Pr2Cu5Al5 (Pmmm) by r²SCAN → visible light transmission (VLT) at 10 nm film thickness 20.3 %, R at 555 nm 53 %, polarization-dependent reflectance difference (555 nm) 8 points
cubic Ca$_4$Ir$_6$O$_{19}$ (I23, no. 197) by r²SCAN → visible light transmission (VLT) at 10 nm film thickness 82 %, quasi-static Q$_{LSPR}$ (−ε$_1$/ε$_2$) at 633 nm 0.00, R at 633 nm 15 %, polarization-dependent reflectance difference (633 nm) 0 points, mean imaginary relative permittivity ε″ due to interband transitions in the 800–2500 nm range 20.8, average C$_{abs}$/V of a small sphere in water (λ = 700–1350 nm) 19.5 μm² per μm³